{"formula": "sinoite (Si2N2O)", "case": "Ti_{Si}, total magnetic moment 1 μB for q = -1 and 2 μB for q = -2", "xc": "DD-r2SCAN", "remark": "one charge is never the lowest (negative U)", "trap level E_t − E_v (2-/-) [eV]": 7.28, "trap depth E_c − E_t (2-/-) [eV]": 0.77}
{"formula": "zinc-blende InP", "sg": "F-43m", "case": "O on P's site next to Sn on In's site, in its lowest form at each charge", "xc": "HSE06 hybrid DFT", "remark": "the pair may not be bound", "trap level E_t − E_v (0/2+) [eV]": 0.48, "pressure coefficient of the energy separation from the VBM up to the (+2/0) level [meV/GPa]": -28, "pressure dependence of the (+2/0) level depth below E_C, d(E_C − E_T)/dP [meV/GPa]": 116}
{"formula": "monoclinic ZrO2", "sg": "P21/c", "case": "C on O's site next to Mg on Zr's site, in its lowest form at each charge", "xc": "DD-r2SCAN", "remark": "its two charges lie on unlike sites or axes; not checked against measurements", "trap level E_t − E_v (2+/4+) [eV]": 2.90, "pressure coefficient of the energy separation from the VBM up to the (+4/+2) level [meV/GPa]": -31, "pressure dependence of the (+4/+2) level depth below E_C, d(E_C − E_T)/dP [meV/GPa]": 33}
{"formula": "bixbyite La2O3", "case": "Ar_{i}", "xc": "HSE06 hybrid DFT", "remark": "the carriers may be the host's own; a lower state may be missing; r2SCAN misplaces the host's 4f levels; the host's gap may be too narrow; this method missed its lab check", "trap level E_t − E_v (-/0) [eV]": 4.55, "trap depth E_c − E_t (-/0) [eV]": 0.40}
{"formula": "Si-I", "case": "C_{i}–Zn_{Si}, spin-polarized, total moment 0 μB at charge state 0 and 1 μB at charge state -1, not the lowest-energy structure but a metastable one at charge state -1", "xc": "r2SCAN meta-GGA", "remark": "it has rearranged away from the named sites; the same atoms are lower as another defect; one charge would lose its carrier to a band; this method missed its lab check", "trap level E_t − E_v (-/0) [eV]": 0.86, "trap depth E_c − E_t (-/0) [eV]": -0.09}
{"formula": "anatase TiO2", "case": "Er_{Ti}", "xc": "HSE06 hybrid DFT", "remark": "the host's gap is unsure; not checked against measurements; 4f levels left out", "trap level E_t − E_v (-/+) [eV]": 0.99, "trap depth E_c − E_t (-/+) [eV]": 2.68}
{"formula": "low quartz (SiO2)", "case": "Li_{i}–Zr_{Si}, ground-state configuration in each charge state", "xc": "HSE06 hybrid DFT", "remark": "not checked against measurements", "trap level E_t − E_v (0/+) [eV]": 6.00, "pressure coefficient of the energy separation from the VBM up to the (+1/0) level [meV/GPa]": 168, "pressure dependence of the (+1/0) level depth below E_C, d(E_C − E_T)/dP [meV/GPa]": -63}
{"formula": "As on Mo's site in free-standing monolayer 2H-MoS2", "xc": "HSE06 hybrid DFT", "remark": "such values missed their lab check", "trap level E_t − E_v (0/+) [eV]": 0.26, "trap depth E_c − E_t (0/+) [eV]": 1.96, "defect level ε(+1/0) with respect to the vacuum level [eV]": -6.12, "trap level E_t − E_v (-/0) [eV]": 1.10, "trap depth E_c − E_t (-/0) [eV]": 1.12, "defect level ε(0/-1) with respect to the vacuum level [eV]": -5.27}
{"formula": "orthorhombic Si2CN4", "sg": "Aea2, no. 41", "case": "Y_{Si}", "xc": "DD-RSH-CAM", "remark": "the carriers may be the host's own; a charge may not be stable; this method missed its lab check", "trap level E_t − E_v (2+/3+) [eV]": 1.47, "trap depth E_c − E_t (2+/3+) [eV]": 5.99, "trap level E_t − E_v (0/2+) [eV]": 1.54, "trap depth E_c − E_t (0/2+) [eV]": 5.92}
{"formula": "ordered Hf0.5Zr0.5O2", "sg": "Pc, no. 7", "case": "Ta_{Hf}–Sc_{Hf}, ordered alloy, ground-state structure in each charge state", "xc": "HSE06 hybrid DFT", "remark": "not checked against measurements", "trap level E_t − E_v (0/+) [eV]": 0.59, "pressure coefficient of the energy separation from the VBM up to the (+1/0) level [meV/GPa]": -3, "pressure dependence of the (+1/0) level depth below E_C, d(E_C − E_T)/dP [meV/GPa]": 14}
{"formula": "diamond-cubic Ge", "case": "Sn_{Ge}–N_{Ge}, total magnetic moment 1 μB for q = 0 and 0 μB for q = -1", "xc": "HSE06 hybrid DFT", "trap level E_t − E_v (-/0) [eV]": 0.48, "trap depth E_c − E_t (-/0) [eV]": 0.31}
{"formula": "4H-SiC", "sg": "P63mc, no. 186", "case": "pair made of vanadium on the Si site and a C antisite on the Si site, ground-state configuration in each charge state", "xc": "DD-r2SCAN", "remark": "its two charges lie on unlike sites or axes; not checked against measurements", "trap level E_t − E_v (0/+) [eV]": 1.05, "pressure coefficient of the energy separation from the VBM up to the (+1/0) level [meV/GPa]": 10, "pressure dependence of the (+1/0) level depth below E_C, d(E_C − E_T)/dP [meV/GPa]": -7}
{"formula": "zinc-blende ZnS", "sg": "F-43m", "case": "interstitial Ru", "xc": "G0W0 from r2SCAN + r2SCAN relaxation energies", "remark": "a lower state may be missing; less sure for a partly filled d or f shell; a charge may not be stable; the host's gap may be too narrow; not converged with the cell's size; not checked against measurements", "trap level E_t − E_v (2-/-) [eV]": 3.71}
{"formula": "ferroelectric NbLiO3", "case": "Bi_{Nb}", "xc": "r2SCAN with HSE06 band edges", "remark": "spin-orbit coupling matters here, and is left out; the host's gap is unsure", "trap level E_t − E_v (2-/0) [eV]": 2.83, "trap depth E_c − E_t (2-/0) [eV]": 2.21}
{"formula": "Sn adsorbed on free-standing single-layer InSe", "xc": "r2SCAN+rVV10", "remark": "such values missed their lab check", "trap level E_t − E_v (+/2+) [eV]": 0.31, "trap depth E_c − E_t (+/2+) [eV]": 1.76, "defect level ε(+2/+1) with respect to the vacuum level [eV]": -5.96, "trap level E_t − E_v (0/+) [eV]": 1.27, "trap depth E_c − E_t (0/+) [eV]": 0.80, "defect level ε(+1/0) with respect to the vacuum level [eV]": -5.00}
{"formula": "B-Ta2O5", "case": "Ti_{Ta}", "xc": "r2SCAN with HSE06 band edges", "remark": "less sure for a partly filled d or f shell; the host's gap is unsure; this method missed its lab check", "trap level E_t − E_v (-/+) [eV]": 0.95, "trap depth E_c − E_t (-/+) [eV]": 3.79}
{"formula": "orthorhombic Sb2Se3", "case": "Cu_{Sb}, Wyckoff position 4c, coordinated by 5 Se at an average distance of 2.84 Å", "xc": "r2SCAN+rVV10 with HSE06 band edges", "remark": "a charge may not be stable; less sure for a partly filled d or f shell; this method missed its lab check", "trap level E_t − E_v (2-/-) [eV]": 0.52, "trap depth E_c − E_t (2-/-) [eV]": 0.89}
{"formula": "luzonite Ga3AlAs4", "sg": "P-43m", "case": "interstitial Mo, an ordered alloy", "xc": "HSE06 hybrid DFT", "remark": "a lower state may be missing; less sure for a partly filled d or f shell; this method missed its lab check", "trap level E_t − E_v (+/2+) [eV]": 0.40, "trap depth E_c − E_t (+/2+) [eV]": 1.28, "trap level E_t − E_v (0/+) [eV]": 0.88, "trap depth E_c − E_t (0/+) [eV]": 0.79}
{"formula": "monoclinic HfO2", "case": "Sn_{Hf}–Nb_{Hf}, ground-state configuration in each charge state", "xc": "r2SCAN meta-GGA", "remark": "its two charges lie on unlike sites or axes; not checked against measurements", "trap level E_t − E_v (0/+) [eV]": 3.13, "pressure coefficient of the energy separation from the VBM up to the (+1/0) level [meV/GPa]": 15, "pressure dependence of the (+1/0) level depth below E_C, d(E_C − E_T)/dP [meV/GPa]": -10}
{"formula": "wurtzite AlN", "sg": "P63mc, no. 186", "case": "Mo_{Al}, total magnetic moment 0 μB for q = +3 and 1 μB for q = +2", "xc": "DD-r2SCAN", "trap level E_t − E_v (2+/3+) [eV]": 1.35, "trap depth E_c − E_t (2+/3+) [eV]": 5.30}
{"formula": "alpha-quartz GeO2", "case": "N_{O}, total magnetic moment 1 μB for q = 0 and 0 μB for q = -1", "xc": "r2SCAN meta-GGA", "remark": "this method missed its lab check", "trap level E_t − E_v (-/0) [eV]": 2.62, "trap depth E_c − E_t (-/0) [eV]": 1.59}
{"formula": "GaAl7N8", "sg": "Cm", "case": "Bi on Al's site, an ordered alloy, on the 4b site with 4 N neighbours at a mean 1.89 Å", "xc": "G0W0 from r2SCAN + r2SCAN relaxation energies", "remark": "spin-orbit coupling matters here, and is left out; a charge may not be stable; the host's gap may be too narrow; not converged with the cell's size; not checked against measurements", "trap level E_t − E_v (2-/-) [eV]": 5.31}
{"formula": "ZrSiO4", "sg": "I41/amd", "case": "interstitial Mo", "xc": "r2SCAN with HSE06 band edges", "remark": "a lower state may be missing; less sure for a partly filled d or f shell; the host's gap may be too narrow", "trap level E_t − E_v (+/2+) [eV]": 3.96, "trap depth E_c − E_t (+/2+) [eV]": 2.49, "trap level E_t − E_v (0/+) [eV]": 4.81, "trap depth E_c − E_t (0/+) [eV]": 1.64, "trap level E_t − E_v (2-/0) [eV]": 5.44, "trap depth E_c − E_t (2-/0) [eV]": 1.01}
{"formula": "orthorhombic perovskite ZrPbO3", "sg": "Pbam, no. 55", "case": "Br_{O}, 4f site with 2 Zr neighbours at a mean 2.05 Å", "xc": "r2SCAN with HSE06 band edges", "remark": "a lower state may be missing; the host's gap is unsure; the carriers probably lie mostly on the host's atoms; this method missed its lab check", "trap level E_t − E_v (-/+) [eV]": 3.58, "trap depth E_c − E_t (-/+) [eV]": 0.27}